DFT results

Se0.61Ge0.25Sb0.09Te0.05 glass
functional: r2SCAN meta-GGA
remark: a learned potential made the glass
static dielectric constant: 11.186

In0.58Sn0.28Mg0.14O1.57 glass
functional: r2SCAN meta-GGA
remark: a learned potential made the glass
static dielectric constant: 16.319

Hf0.58Si0.24La0.18O1.91 glass
functional: r2SCAN meta-GGA
remark: a learned potential made the glass
static dielectric constant: 16.042

amorphous Ti65Pb19Nb16 oxide
functional: r2SCAN meta-GGA
remark: a learned potential made the glass
static dielectric constant: 32.842

InZnOx glass (In:Zn = 57:43)
functional: r2SCAN meta-GGA
remark: a learned potential made the glass
static dielectric constant: 14.480

Te0.4Ge0.32Se0.28 glass
functional: r2SCAN meta-GGA
remark: a learned potential made the glass
static dielectric constant: 18.517

Ti0.58Hf0.31Sr0.11O1.89 glass
functional: r2SCAN meta-GGA
remark: a learned potential made the glass
static dielectric constant: 23.237

Al0.66Na0.34O1.16 glass
functional: r2SCAN meta-GGA
remark: a learned potential made the glass
static dielectric constant: 7.250

amorphous Si81B19 oxynitride with 55% N
functional: r2SCAN meta-GGA
remark: a learned potential made the glass
static dielectric constant: 6.187

Si0.74Zr0.16B0.1O1.95 glass
functional: r2SCAN meta-GGA
remark: a learned potential made the glass
static dielectric constant: 5.206

Si0.63Ca0.37O1.63 glass
functional: r2SCAN meta-GGA
remark: a learned potential made the glass
static dielectric constant: 7.153

Nb0.59Ta0.24Ge0.17O2.42 glass
functional: r2SCAN meta-GGA
remark: a learned potential made the glass
static dielectric constant: 20.913